According to HSE06 ΔSCF on r2SCAN geometries, an O atom (neighbours Ga at 1.89 Å (which has 4 O), Zn at 1.95 Å (4 O), In at 2.30 Å (6 O), In at 2.50 Å (5 O); 3.98 Å from the defect) at an O vacancy (charge +2; the missing O was bonded to 3 In and 1 Zn; nearest metals In at 2.1 Å, Zn at 2.2 Å, In at 2.4 Å, In at 2.9 Å and Ga at 3.0 Å) in glassy InGaZnO4 (remark: not checked against measurements; a learned potential made the glass; without the cell's charged background, about 0.2 eV higher per unit of positive charge) has a ΔBE(O 1s) relative to the O mean in the defect-free film of 0.26 eV.

According to HSE06 on r2SCAN geometries, a Ga atom (bonded to 5 O at 1.84 to 2.14 Å) in a-Ga-Zn-O (cation ratio Ga:Zn = 1:1) (defect-free, quenched sample 2) (remark: such values missed their lab check; a learned potential made the glass) has a C_Q (e²qQ/h) of ⁷¹Ga of -13.9 MHz.

At the PBE0-D3(BJ)/SMD//B3LYP-D4 level, the aqueous cleavage of the Si-O bond of Si(CH2Cl)(OH)2-OSiH3 (a cluster model of a low-k film or a silane's monolayer) by HF2⁻ (3 further explicit waters, etchant at 1 mol/L, associative path) (remark: this method missed its lab check) shows a Gibbs energy of activation at 25 °C taken as the largest increase from the reactants or any preceding minimum of 59.5 kJ/mol and a log10 of the reaction rate per bond in 1/s from the Eyring equation at 25 °C with 1 M etchant of 2.4.

At the PBEsol on r2SCAN+rVV10 geometries level, a free-standing (110) film of 8 cation layers cut from polar orthorhombic (Pca21) HfO2 (polar axis c, with 1 × (O replaced by 2 F) on each face per 36 Å² cell) (remark: not checked against measurements) shows a specific surface energy (mean of both faces, relative to the crystal and free HF and H2O at 0 K) of 0.38 J/m2, a relative energy ΔE with the bulk m-phase (P21/c) and isolated HF and H2O at 0 K as reference states of 168.9 meV per cation, a bulk energy of the parent phase with respect to monoclinic P21/c bulk of 60.0 meV per cation, a reaction energy relative to the bare film per O replaced by 2 F, consuming HF and releasing H2O (negative if favorable) of -2.959 eV and a vacuum-level difference ΔE_vac between the two sides (absolute value) of 0.01 eV.

At the PBEsol level, a single S atom adsorbed on graphene (remark: the same calculation in r2SCAN+rVV10 missed its lab check on barriers) shows a lowest hopping diffusion barrier of 0.396 eV.

At the rev-vdW-DF2 level, an ordered monolayer of the thiol C8H18S (R-SH → RS* + ½ H2, R = octyl) on bare Ru(0001) (3.97 molecules per nm², 1 per cell) (remark: this kind of calculation missed its lab check) shows a d_SAM (top uncoated-surface atom to top adsorbate atom, excl. H) of 9.2 Å.

At the r2SCAN with semicore states level, a Zn atom (bonded to 5 O at 1.95 to 2.36 Å) in a-In–Ga–Zn–O with cation ratio In:Ga:Zn = 1:3:6 (defect-free, quenched sample 2) (remark: such values missed their lab check; a learned potential made the glass) shows a zinc-67 quadrupolar coupling C_Q of 19.5 MHz.

According to r²SCAN, an aluminum vacancy defect complexed with boron incorporated on the aluminum sublattice in AlN (charge -3, atom: N with 3 Al at 1.78 to 1.79 Å, 2.1 Å from the defect) has a ground-state q_Bader(N) of -2.32 e and a Bader charge difference Δq of N (defective minus pristine crystal) of 0.08 e.

According to LDA, Hf0.5Zr0.5O2 in the polar orthorhombic Pca2_1 structure with Ga replacing 6.25% and Sc replacing 6.25% of the cations, charge-balanced by vacancies on 3.12% of the O sites (stress-free, one quasi-random Hf14Zr14Ga2Sc2O62 cell) (remark: not checked against measurements; a more distorted form of the stress-free polar phase is lower) has an orientationally averaged ε∞ of 5.21.

According to ωB97M-V//ωB97X-D3(BJ), the gas-phase dissociative ionization e⁻ + RhCp(SMe2) → RhCp + Me2S⁺ + 2 e⁻ (remark: not checked against measurements; a ground state's spin is unsure) has a thermochemical threshold Eth(0 K) of 9.78 eV.

At the r2SCAN on r2SCAN+rVV10 geometries level, a Mo atom (in ClMoO2; bonded to 2 O and Cl, and to 2 Ge of the surface) of the adsorbed product of the step MoO2Cl2 → MoO2Cl* + Cl* on bare Ge(100), with buckled dimers (p(2×2)) (coverage 0.78 per nm²) (remark: the product may have lower forms) shows a Bader atomic charge q(Mo) in the electronic ground state of 1.94 e.

According to scalar-relativistic r2SCAN, a two-atom system of uncharged Be and Ga in free space (lowest electronic state found, the interaction energy over the bare nuclei's repulsion) (remark: not checked against measurements) has a screening function at r = 0.35 Å of 0.139, a screening function at r = 0.4 Å of 0.115, a screening function at r = 0.45 Å of 0.0963, a screening function at r = 0.5 Å of 0.0801, a screening function at r = 0.6 Å of 0.0545 and a screening function at r = 0.7 Å of 0.0374.

According to harmonic transition-state theory on rev-vdW-DF2, the reaction SiI3* → SiI2* + I* on Si-terminated NiSi2(111) (remark: this method missed its lab check on barriers; an earlier saddle may be higher; no saddle was found on the path; a reactant or product has no intact minimum) has a log10(k1/s⁻¹), forward step, T = 200 °C of 12.8, a log10(k1/s⁻¹), forward step, T = 300 °C of 13.0 and a log10(k1/s⁻¹), forward step, T = 400 °C of 13.1.

According to scalar-relativistic PBE0, a two-atom system of uncharged S and As in free space (lowest electronic state found, head-on collision, by centre-of-mass energy) (remark: not checked against measurements) has a classical turning point at 1000 eV of 0.508 Å and a classical turning point at 3000 eV of 0.3353 Å.

According to r2SCAN on r2SCAN+rVV10 geometries, the reaction Si-O + HF → Si-F + H-O of one molecule with one Si-O bond in OSG (SiCOH) with one methyl group per Si atom (modeled as Si22C22O33H66) (at one 1.63 Å bond picked as typical, with the attacked Si bonded to 3 O and 1 C, and the leaving O to 2 Si at an angle of 133° to the bond) (remark: not checked against measurements; the glass is a bond-switching model) has a relative energy ΔE of the reactant complex (free gas + empty glass = 0) of -0.16 eV.

At the harmonic transition-state theory on rev-vdW-DF2 level, the surface reaction CH3NH2(ads) → CH2NH2(ads) + H(ads) on ScSi(010) with mixed Sc/Si termination (c < a < b) (remark: this method missed its lab check on barriers; the program warned about an electronic state) shows a log10(k1/s⁻¹), forward step, T = 200 °C of 1.3, a log10(k1/s⁻¹), forward step, T = 300 °C of 3.1 and a log10(k1/s⁻¹), forward step, T = 400 °C of 4.4.

According to HSE06//r2SCAN+rVV10, the restructured bare (010) surface of β-Ga2O3 following adsorption of 2.9 hydrogen atoms per square nanometer (1.37 nm² cell) (remark: a rebuilt layer, which a real surface needn't reach) has a change in vacuum level on surface modification, aligned to the potential in the slab interior of -0.90 eV.

According to LDA, rutile TiO2 ((110) film clamped to the lattice of RuO2, space group Cmm2, the ideal rutile cell's axes a ≤ b) (remark: the same calculation in PBEsol on the r2SCAN+rVV10 structure missed its lab check) has a high-frequency dielectric constant along a of 7.60, a high-frequency dielectric constant along b of 7.60 and an optical permittivity ε∞ along c of 8.04.

At the LDA on r2SCAN+rVV10 geometries level, Si in place of Ga at the 180° domain wall on (21-30) in wurtzite GaN (an IDB* with a kink every 2½ cells, whose step moves those kinks, charge +1, one defect per 87 Å² of wall) (remark: not checked against measurements) shows a total barrier to moving the same area of domain wall with no defect present of 1.146 eV.

At the HSE06 ΔSCF on r2SCAN+rVV10 geometries level, a Cl atom (in ClMoO2; bonded to Mo) of the adsorbed product of the step S-H* + MoO2Cl2 → S-MoO2Cl* + HCl on zinc-blende ZnS(110), with one H2S for each top Zn, a third of them split into SH and H (coverage 0.82 per nm²) (remark: its lab check passed, but had no case like this; the surface is metastable, as it has a lower form; the product may have lower forms) shows a BE(Cl 2p3/2) relative to E_vac of the surface prior to adsorption (single-line experimental calibration) of 204.22 eV.

At the ωB97M-V/C-PCM//B3LYP-D4 level, the wet-etch reaction in which aqueous HF2⁻ breaks the Si-Si bond of silicon modeled as a Si(SiH3)2(OH)-SiH3 cluster (1 further explicit water, etchant at 1 mol/L, associative path) (remark: this method missed its lab check; rough, as its top isn't a saddle; with so few waters the separated reactants lie too high, so the etchant seems too reactive) shows a Gibbs energy of activation at 25 °C taken as the largest increase from the reactants or any preceding minimum of 69.4 kJ/mol and a log10 of the reaction rate per bond in 1/s from the Eyring equation at 25 °C with 1 M etchant of 0.6.

At the scalar-relativistic ωB97M-V level, an isolated pair of neutral Se and Cd atoms (lowest electronic state found, head-on collision, by centre-of-mass energy) (remark: not checked against measurements) shows a classical turning point at 1 eV of 1.955 Å, a classical turning point at 3 eV of 1.835 Å, a classical turning point at 10 eV of 1.630 Å, a classical turning point at 30 eV of 1.396 Å, a classical turning point at 100 eV of 1.127 Å and a classical turning point at 300 eV of 0.899 Å.

According to ωB97M-V/SMD//B3LYP-D4, the second transition state in the aqueous oxidation of the Si-Si bond of Si(SiH3)(OH)2-SiH3 (a cluster model of silicon) by H2O2 with F⁻ (3 further explicit waters, etchant at 1 mol/L, its parts already together, multistep oxidation; at this point: Si-O forms, Si-Si breaks, O-O breaks and 2 H transfers) has a Wiberg bond index of the Si–Si bond to the leaving group of 0.66, an IAO charge on the central Si atom of 1.24 e and a leaving Si atom charge (IAO) of 0.24 e.

According to transition-state theory on r2SCAN+rVV10, the reaction [C4H3N]H* + HfCp(NMe2)3 → [C4H3N]Hf(C5H5)(NMe2)2* + HNMe2 (HfCp(NMe2)3 = (cyclopentadienyl)tris(dimethylamido)hafnium) at a full inhibitor layer of pyrrole (bound by pyrrole → C4H4N* + ½ H2; 4.7 per nm²), less one molecule per cell, on pristine W(110) (1.48 nm² cell, gas at 10 Pa) (remark: not checked against measurements; from a constrained structure, not a true saddle; with estimated vibrations) has an Arrhenius activation energy of the reaction from the adsorbed state at 250 °C of 0.60 eV, a log10 of the pre-exponential factor for the reaction from the adsorbed state in s⁻¹ at 250 °C of 8.2, a log k (base 10, k in s⁻¹) for the surface reaction from the adsorbed state at 250 °C of 2.4, a base-10 logarithm of the reverse rate coefficient in s⁻¹ at 250 °C of 9.7 and a log10 of the reaction probability at 250 °C of -6.3.